Task: estimate the B3LYP-D4/C-PCM with 12 explicit outer waters result for aqueous [Fe(CN)6]⁴⁻ (octahedral, singlet, ligand bound by 6 C; ligand, in any protonation state: cyanide).
Answer: mean Fe–C_ligand bond distance 1.930 angstrom, hydrogen-bond number NHB (donor: solute, acceptor: outer waters) 0.00 and number of H-bonds accepted from outer-shell waters 11